First-principles data

* Au-Ag-Sn compound AuAg$_{2}$Sn$_{4}$ (C2/m), (001) surface plane, 11.0 Å film: GGA-PBEsol theoretical bandgap energy 0.0 eV
* ordered CsAuI$_{0.75}$Br$_{2.25}$ (Amm2): r²SCAN (remark: doubtful) theoretical bandgap energy 0.2 eV
* PbClBr (Pnma), (110) surface, 7.8 Å film: HSE theoretical bandgap energy 4.3 eV
* BaPd2Ga (P63/mmc), (11-20) surface, 8.8 Å film: GGA-PBEsol theoretical bandgap energy 0.0 eV
* Y-Au-Ag-Al compound YAuAgAl (F$\bar{4}$3m), (110) surface plane, 7.1 Å film: TASK theoretical bandgap energy 0.0 eV
* magnesium cadmium oxide (Mg$_{2}$CdO$_{3}$) (Cc), (010) surface plane, 10.1 Å film: HSE theoretical bandgap energy 3.2 eV
* Br6 Li2 U1 (C2/m, no. 12): HSE theoretical bandgap energy 2.9 eV
* Bi$_{3}$SrBa$_{3}$LiO$_{12}$ (R$\bar{3}$m): r2SCAN0 theoretical bandgap energy 3.0 eV
* Ti-Pd-Cu compound TiPd$_{5}$Cu$_{2}$ (I4/mmm): r2SCAN+SOC theoretical bandgap energy 0.0 eV
* potassium sodium iodide (K$_{2}$NaI$_{3}$) (Immm): HSE theoretical bandgap energy 4.7 eV
* hafnium tantalum boride (HfTaB$_{4}$) (P6/mmm), (11$\bar{2}$0) surface plane, 4.7 Å film: HSE12s+SOC theoretical bandgap energy 0.0 eV
* La2Fe2Al2C (C2/m): HSE theoretical bandgap energy 0.0 eV
* (11$\bar{2}$0) HNiOCl surface (P6$_{3}$mc), 8.3 Å film: PBEsol+DMFT theoretical bandgap energy 4.9 eV
* HfGe2 (Cmcm), (110) surface, 14.7 Å film: HLE17 theoretical bandgap energy 0.0 eV; vs experimental value: bulk HfGe2 (Cmcm): band gap = 0 eV (a metal, no gap)
* In3Al2GaP6 (Cm): DD-r2SCANH theoretical bandgap energy 2.4 eV
* Zr-Pt-Pd-In compound ZrPtPdIn (F$\bar{4}$3m), (110) surface plane, 6.9 Å film: HSE12+SOC theoretical bandgap energy 0.0 eV
* CuNCO (P21/m): rev-vdW-DF2 theoretical bandgap energy 1.7 eV
* RbBrF2 (R-3m): HSE12s theoretical bandgap energy 4.9 eV
* lanthanum copper cobalt phosphide (LaCuCoP$_{2}$) (I$\bar{4}$m2), (100) surface plane, 5.9 Å film: PBEsol+DMFT theoretical bandgap energy 0.0 eV
* Sr-Mg-Pd-Ag compound SrMgPdAg (R3m): HISS+SOC theoretical bandgap energy 0.0 eV
* Hf2SnS5Se (Cm), sheet, 2 layers: TPSS theoretical bandgap energy 0.8 eV
* Fe-Co compound Fe$_{3}$Co$_{2}$ (I4/mmm): HSE theoretical bandgap energy 0.0 eV
* Sr-Pt-Au-Al compound SrPtAuAl$_{5}$ (Imm2), (100) surface plane, 6.2 Å film: HSE theoretical bandgap energy 0.0 eV
* Ni-Au-Sn compound Ni$_{4}$Au$_{2}$Sn$_{7}$, (001) surface slab, about 8 Å thick (on the ordered crystal's own axes): HSEsol theoretical bandgap energy 0.0 eV
* lithium niobium oxide (Li$_{3}$NbO$_{4}$) (Pmn2$_{1}$), (010) surface plane, 11.2 Å film: HISS theoretical bandgap energy 7.3 eV
* strontium yttrium copper oxide (Sr$_{2}$YCu$_{3}$O$_{6}$), (101) surface slab, about 11 Å thick (on the ordered crystal's own axes), with Au for the outermost Cu: HSE12 theoretical bandgap energy 0.0 eV
* magnesium lanthanum nitride (MgLa$_{2}$N$_{2}$) (I4/mmm): HISS+SOC theoretical bandgap energy 0.0 eV
* β-MoGe2 (I4/mmm), (100) surface, 4.9 Å film: HSE theoretical bandgap energy 0.0 eV; vs experimental value: bulk MoGe2 (phase not stated): band gap = 0 eV (metallic, no gap)
* (010) Y$_{6}$SbTe$_{3}$S$_{2}$ surface (C2/m), 18.5 Å film: HISS theoretical bandgap energy 0.0 eV
* ZnCu$_{2}$GeTe$_{4}$ (C2): SCAN0 theoretical bandgap energy 1.2 eV
* Na2TlPO4 (I-42m): PBEsol+D3(BJ) theoretical bandgap energy 3.4 eV
* V2MoCr (P4/mmm), (110) surface, 4.2 Å film: HSE theoretical bandgap energy 0.0 eV